We ran rev-vdW-DF2 on CH3* on Al/Co-terminated CoAl(110) with 7.7 CH3/nm² preadsorbed (lateral cell area: 0.91 nm²) (remark: the program warned about an electronic state) and found that its shortest bond from adsorbate C to surface Co is 2.08 Å, its shortest bond from adsorbate C to surface Al is 2.45 Å and its longest C-H bond length within the adsorbate is 1.11 Å.